First-principles data

Ca$_2$KRbAs$_2$ [P4mm] | r2SCAN+rVV10 | mean electron effective mass: 0.28 m_e
SrMgRhZn2 [P4/mmm] | r²SCAN | shear modulus: 17.7 GPa | Young's modulus: 48.6 GPa | Poisson ratio: 0.37 | density: 5.01 g/cm³ | hydrostatic bulk modulus: 61.9 GPa | universal anisotropy index: 20
Au$_6$Ti$_2$Zr [C2/m] | r²SCAN | formation energy: -0.44 eV/atom
FeLaSi$_2$ [Cmcm] | r²SCAN | elastic constant (C11): 172 GPa | elastic constant (C12): 54.3 GPa | elastic constant (C13): 59.6 GPa | elastic constant (C22): 160 GPa | elastic constant (C23): 65.5 GPa | elastic constant (C33): 177 GPa
ScCu2Si [Cmcm] | r²SCAN | interband ε2 (3 eV): 10 | interband ε2 (5 eV): 8.7
ZnSiSb$_2$ [I$\bar{4}$2d] | r2SCAN+rVV10 | electron density of states mass: 0.85 m_e | effective density of conduction states at 300 K: 2e+19 per cm³ | distance to the next conduction band: 0.00 eV | hole mass: 0.27 m_e | hole density of states mass: 0.37 m_e | effective density of valence states at 300 K: 5.6e+18 per cm³
Mg2GaSi [Amm2] | r²SCAN | absorption of a small sphere in water (400 to 700 nm): 5.4 μm²/μm³ | absorption of a small sphere in water (700 to 1350 nm): 6.5 μm²/μm³
SnLa$_4$SbN [Cmcm] | r2SCAN+rVV10 | electrons per atom (filled shells, Sn 5p): 3.1 | band centre from the Fermi level (filled shells, Sn 5p): -1.59 eV | electrons per atom (filled shells, Sb 5s): 1.5 | band centre from the Fermi level (filled shells, Sb 5s): -9.41 eV | electrons per atom (filled shells, Sb 5p): 3.7 | band centre from the Fermi level (filled shells, Sb 5p): -2.67 eV